DFT results

We ran optB88-vdW//r²SCAN+rVV10 on the reaction Mo(cht)(CO)3 → C10H7MoO3* + H* (by C-H scission; Mo(cht)(CO)3 = tricarbonyl(cycloheptatriene)molybdenum) on clean tungsten (110) surface (A = 1.13 nm² per cell) (remark: r2SCAN+rVV10 missed its lab check on barriers; the adsorbed molecule has a nearly broken bond) and found that its ETS − EIS, with the adsorbed state as initial state (IS) is 0.61 eV.
We ran r²SCAN+rVV10 on the etch step (*Si)2SnF2 + HF(g) → (*Si)SnF3 + *SiH (HF breaking the Sn-Si back bond; once the site has reacted with 1 F2; Sn in place of the reacting Si atom) on F/Si(100)-(2×1) with F-Si-Si-F dimers (simulation cell of 1.18 nm²) and found that its change Δp in the outward component of the cell's electric dipole moment from the starting surface to the activated complex is -0.10 e Å, its TS Hirshfeld charge (reacting Si atom) is -0.03 e, its TS Hirshfeld charge (reacting Sn atom) is 0.56 e, its TS Hirshfeld charge (reacting F atom) is -0.15 e, its TS Hirshfeld charge (reacting H atom) is 0.02 e and its Δμ⊥ per cell (initial surface → adsorbed products, outward positive) is -0.06 e Å.
We ran ωB97M-V//ωB97X-D3(BJ) on the gas-phase silylation reaction SiHCl3 + Si2H6 → SiH3SiCl3 + SiH4 and found that its Eckart-barrier tunneling enhancement factor at the highest saddle point at 100 °C is 1, its Eckart-barrier tunneling enhancement factor at the highest saddle point at 200 °C is 1, its Eckart-barrier tunneling enhancement factor at the highest saddle point at 300 °C is 1 and its Eckart-barrier tunneling enhancement factor at the highest saddle point at 400 °C is 1.
We ran DFT-HSE06 on an Ir atom occupying a Hf lattice site (IrHf) in baddeleyite-type HfO2 (global-minimum configuration found for each charge state) (remark: the supercell may bias an open shell's anisotropy; not checked against measurements) and found that its CTL (0/-1) referenced to the valence band edge, cell volume changed hydrostatically by -1.5% is 2.648 eV, its CTL (0/-1) referenced to the valence band edge, cell volume changed hydrostatically by +1.5% is 2.559 eV, its CTL (0/-1) referenced to the valence band edge, -2% in-plane biaxial strain on (001) is 2.782 eV, its CTL (0/-1) referenced to the valence band edge, +2% in-plane biaxial strain on (001) is 2.479 eV, its defect level E(0/-1) − Ev, uniaxially stressed along [100] to -1% strain is 2.643 eV and its defect level E(0/-1) − Ev, uniaxially stressed along [100] to +1% strain is 2.543 eV.